Calculated properties

Task: estimate the PET-OMAD-S (machine-learned potential) result for BiCs2S4Y [No. 10] (remark: without LO-TO splitting).
Answer: highest zone-center phonon frequency 257 cm-1

Q: What does PET-OMat-S (machine-learned potential) give for Cu7Ti2 [No. 69] (remark: without LO-TO splitting)?
A: The highest zone-center phonon frequency is 372 cm-1.

Task: estimate the SevenNet-l3i5 (machine-learned potential) result for Ni5Ta [No. 189] (remark: without LO-TO splitting).
Answer: highest zone-center phonon frequency 258 cm-1

Q: What does MACE-MPA-0 (machine-learned potential) give for Al15La3O37Zr5 [No. 9] (remark: without LO-TO splitting)?
A: The highest zone-center phonon frequency is 894 cm-1.

Q: What does DFT-r2SCAN give for HgPb3S6Sn2 [No. 12] (remark: without LO-TO splitting)?
A: The highest zone-center phonon frequency is 259 cm-1.

Task: estimate the PET-OMat-S (machine-learned potential) result for Fe5In4Mn [No. 123] (remark: without LO-TO splitting).
Answer: highest zone-center phonon frequency 251 cm-1

Q: What does PET-OMat-S (machine-learned potential) give for MoWIr4Al2 [P4/mmm] (remark: without LO-TO splitting)?
A: The highest zone-center phonon frequency is 363 cm-1.

Q: What does DFT-HSE06 give for Zr2AlO [P63/mmc] (remark: without LO-TO splitting)?
A: The highest zone-center phonon frequency is 474 cm-1.